Simulation summary

| Compound | Space group | Functional | Near-Fermi-level density of states (DOS, window half-width ≈ 0.2 eV) [states/eV per atom] |
|---|---|---|---|
| TaNbN | P4/nmm, #129 | PBE | 0.544 |